When Se18S8I (space group C2, monoclinic) (intermediate pair) is calculated with r2SCAN+rVV10 (remark: doubtful: it includes the strain energy of another functional's geometry), the pair binding energy (negative = bound) is -0.308 eV.
We ran PET-OMat-S (machine-learned potential) on Ag25Ge2 (space group I4/mmm, tetragonal) (intermediate pair) and found that its pair binding energy (negative = bound) is 0.081 eV.
We ran MS0 on Rh11MoTi4 (space group P4/mmm, tetragonal) (intermediate pair) (remark: doubtful: it includes the strain energy of another functional's geometry) and found that its pair binding energy (negative = bound) is 0.090 eV.
When Bi6O3GeS5 (space group Cm, monoclinic) (widely separated impurity pair) is calculated with r²SCAN (remark: doubtful: it includes the strain energy of another functional's geometry), the pair binding energy (negative = bound) is -0.872 eV.
When TaSc10Ge5 (space group Amm2, orthorhombic) (widely separated impurity pair) is calculated with HSE06 (remark: doubtful: it includes the strain energy of another functional's geometry), the pair binding energy (negative = bound) is 0.297 eV.
When Al4Pt11Sn (space group Pm, monoclinic) (close dopant pair) is calculated with r²SCAN (remark: doubtful), the pair binding energy (negative = bound) is 0.779 eV.
We ran PET-OMat-S (machine-learned potential) on Ga3Fe8Cr (space group P-1, triclinic) (intermediate pair) and found that its pair binding energy (negative = bound) is -0.165 eV.
We ran PET-OMAD-S (machine-learned potential) on Al4Ir2Ru5CoTi4 (space group I4mm, tetragonal) (close dopant pair) and found that its pair binding energy (negative = bound) is 0.239 eV.
When Cu4Mg2Si2S2SbTe5 (space group P1, triclinic) (close dopant pair) is calculated with rev-vdW-DF2 (remark: doubtful: it includes the strain energy of another functional's geometry), the pair binding energy (negative = bound) is -0.289 eV.
When Ir6Ti6Zr5Y (space group P-1, triclinic) (widely separated impurity pair) is calculated with vdW-DF2 (remark: doubtful: it includes the strain energy of another functional's geometry), the pair binding energy (negative = bound) is 0.003 eV.
We ran r²SCAN on Pt22Al2Rh3 (space group P1, triclinic) (close dopant pair) (remark: doubtful: the reference from which the result counts may be unsound) and found that its pair binding energy (negative = bound) is 0.201 eV.
When CaSb7Te6 (space group Cm, monoclinic) (intermediate pair) is calculated with r2SCAN+rVV10 (remark: doubtful: it includes the strain energy of another functional's geometry), the pair binding energy (negative = bound) is 2.039 eV.
When AgNb6BaO9 (space group Pmm2, orthorhombic) (intermediate pair) is calculated with optPBE-vdW (remark: doubtful: it includes the strain energy of another functional's geometry), the pair binding energy (negative = bound) is -0.066 eV.
When Au2Pd16Mg9Ca9Si18 (space group Cm, monoclinic) (close dopant pair) is calculated with r²SCAN (remark: doubtful), the pair binding energy (negative = bound) is 0.017 eV.
When Pd7PtGe4Si4 (space group Fmm2) (middle pair) is calculated with MACE-MPA-0 (machine-learned potential), the pair binding energy (negative = bound) is 0.009 eV.
We ran HSE06 on Ga3In12Si2N13 (space group P1, triclinic) (close dopant pair) (remark: doubtful: it includes the strain energy of another functional's geometry) and found that its pair binding energy (negative = bound) is -3.298 eV.
We ran r2SCAN+rVV10+SOC on Pd2Hf2Te7Cl (space group C2/m, monoclinic) (close dopant pair) (remark: doubtful: it includes the strain energy of another functional's geometry) and found that its pair binding energy (negative = bound) is -0.149 eV.
When H4Mn2P2SO9 (space group P1, triclinic) (widely separated impurity pair) is calculated with PBEsol (remark: not the ground state; doubtful: the reference from which the result counts may be unsound), the pair binding energy (negative = bound) is 0.359 eV.
When Mg2Ca7SN5 (space group P1, triclinic) (intermediate pair) is calculated with r2SCAN+D3(BJ) (remark: doubtful: the reference from which the result counts may be unsound), the pair binding energy (negative = bound) is 0.741 eV.
We ran PBEsol on Al3Co5ZnSi6 (space group C2/m, monoclinic) (close dopant pair) (remark: doubtful) and found that its pair binding energy (negative = bound) is 0.906 eV.
We ran MACE-MPA-0 (machine-learned potential) on Sn4AuAg9 (space group P-1, triclinic) (close dopant pair) and found that its pair binding energy (negative = bound) is 0.034 eV.
We ran mBEEF on Y2K4Sb2Se7I (space group P1, triclinic) (intermediate pair) (remark: doubtful: it includes the strain energy of another functional's geometry) and found that its pair binding energy (negative = bound) is -0.554 eV.
When Y7LuAsP3Te4 (space group C2/m) (far pair) is calculated with HSE12 (remark: doubtful: it includes the strain energy of another functional's geometry), the pair binding energy (negative = bound) is 0.014 eV.
We ran PBEsol on Ba4BO7 (space group P1) (far pair) (remark: doubtful: the cell, or its vacuum, may be too small for this result) and found that its pair binding energy (negative = bound) is -0.629 eV.